Calculated properties

We ran r2SCAN on a (001) slab of La4 O1 Zn2 (I4/mmm, no. 139) (thickness t = 7.3 Å) and found that its surface energy is 0.72 J/m^2. When a (110) slab of Au1 Ca2 Pt1 (P4/mmm, no. 123) (thickness t = 9.9 Å) is calculated with optB88-vdW (remark: doubtful: it includes the strain energy of another functional's geometry), the surface energy is 0.89 J/m^2. When a (100) slab of Fe1 Ir2 Rh1 (I4/mmm, no. 139) (thickness t = 7.6 Å) is calculated with r2SCAN+rVV10, the surface energy is 3.28 J/m^2. When a (10-10) slab of Al6 Sc2 Zr1 (P6/mmm, no. 191) (thickness t = 6.6 Å) is calculated with PET-MAD-S 1.6 (machine-learned potential), the surface energy is 1.34 J/m^2. We ran r2SCAN on a (010) slab of Ba3 O6 Tc1 (C2/m, no. 12) (thickness t = 9.0 Å) and found that its surface energy is 0.82 J/m^2. When a (001) slab of Cu6 Ni1 Pt5 (Immm, no. 71) (thickness t = 11.4 Å) is calculated with rMS-RPBEl (remark: doubtful: it includes the strain energy of another functional's geometry), the surface energy is 1.81 J/m^2. We ran HSE06 on the (100) surface of CeNi2Si2 (I4/mmm) (4.0 Å film) (remark: doubtful: it includes the strain energy of another functional's geometry) and found that its surface energy is 1.87 J/m^2. We ran PBEsol on a (001) slab of Bi1 Ga1 O3 (P21/c, no. 14) (thickness t = 15.1 Å) and found that its surface energy is 0.46 J/m^2. We ran MACE-MPA-0 (machine-learned potential) on a (110) slab of Al1 Cu1 Pd1 Zn1 (P4mm, no. 99) (thickness t = 10.7 Å) and found that its surface energy is 1.06 J/m^2. When the (10-10) surface of GdPdAl (P-62m) (6.2 Å film) is calculated with PBEsol+SOC, the surface energy is 1.42 J/m^2. When the (110) surface of Ti2Al3 (P4/m) (13.3 Å film) is calculated with HSE06 (remark: doubtful: it includes the strain energy of another functional's geometry), the surface energy is 2.42 J/m^2. When the (100) surface of Sc2SbBi (Pbcm) (8.3 Å film) is calculated with PBEsol, the surface energy is 0.98 J/m^2. When a (100) slab of At2 Cs2 O1 Rb2 (I4/mmm, no. 139) (thickness t = 11.3 Å) is calculated with r2SCAN, the surface energy is 0.17 J/m^2. We ran HSE06 on a (110) slab of Ag1 Ba5 (P4/mmm, no. 123) (thickness t = 8.8 Å) (remark: doubtful: it includes the strain energy of another functional's geometry) and found that its surface energy is 0.30 J/m^2. When a (001) slab of As2 Ba1 Ir1 (Cmcm, no. 63) (thickness t = 11.3 Å) is calculated with HSE06 (remark: doubtful: it includes the strain energy of another functional's geometry), the surface energy is 0.70 J/m^2. We ran PBEsol on a (010) slab of ordered Sn0.5Si0.5O2 (Cmmm, no. 65) (thickness t = 9.7 Å) and found that its surface energy is 1.34 J/m^2. When a (001) slab of iron(III) vanadate-IV (thickness t = 7.1 Å) is calculated with PBEsol+U (remark: not the ground state; doubtful: it includes the strain energy of another functional's geometry), the surface energy is 1.34 J/m^2. When the (100) surface of HfPt2Si2 (I4/mmm) (5.9 Å film) is calculated with PBEsol, the surface energy is 1.67 J/m^2. When a (11-20) slab of Au1 In1 Sn2 (R3m, no. 160) (thickness t = 6.5 Å) is calculated with r2SCAN, the surface energy is 0.39 J/m^2. We ran LDA on the (110) surface of MgAgSn (I4/mmm) (4.5 Å film) (remark: doubtful: it includes the strain energy of another functional's geometry) and found that its surface energy is 0.87 J/m^2. When a (101) slab of Rh1 Ru1 Zr4 (P4/mmm, no. 123) (thickness t = 12.5 Å) is calculated with PBEsol, the surface energy is 2.12 J/m^2. When the (110) surface of MgTiZn2 (Fm-3m) (8.9 Å film) is calculated with LDA (remark: doubtful: it includes the strain energy of another functional's geometry), the surface energy is 1.50 J/m^2. We ran MS0 on the (100) surface of Li2AcBS4 (I-42m) (6.3 Å film) (remark: doubtful: it includes the strain energy of another functional's geometry) and found that its surface energy is 0.72 J/m^2. When a (11-20) slab of As2 Cd2 K1 Rb1 (P-3m1, no. 164) (thickness t = 11.3 Å) is calculated with PBEsol, the surface energy is 0.47 J/m^2.